Calculated properties

When the band of the antisymmetric Si-O stretch of O bonded to two Si (the higher in wavenumber of 2 such; one mode per cell) at the reacting site after the step O-H* + O-Si(nPr)Cl2* → (O)2Si(nPr)Cl* + HCl (earlier: Si(nPr)Cl3 binds at O-H and loses Cl as HCl) on amorphous SiO2 with a surface OH density of 4.1 nm⁻² (1.5 nm² cell) is calculated with PBEsol (remark: not checked against measurements; one small patch, and a learned potential made the glass; the product may have lower forms), the IR intensity per cell from the dynamic dipole normal to the surface is 180 km/mol.